- ScCu2InO4 in C2/m, (010) surface, 8.1 Å film: DFT (PBEsol) VBM depth below vacuum 4.43 eV
- Si, (001)-oriented surface, slab thickness 5.4 Å, H-passivated: DFT (PBEsol) VBM depth below vacuum 5.36 eV